crystal & system & theory & remark & trap level E$_{t}$ − E$_{v}$ (0/1−) [eV] & trap depth E$_{c}$ − E$_{t}$ (0/1−) [eV] & experimental value \\
\hline
beta-SiC & B$_\text{Si}$ & r²SCAN with HSE06 band edges + a hydrogenic model with r²SCAN's band mass & this method missed its lab check & 0.18 & 2.05 & SiC (3C, F-43m): defect level above the valence band 735 meV (for B, acceptor, cubic site, photoluminescence), defect level above the valence band 0.735 eV (for B, 300 K, acceptor) \\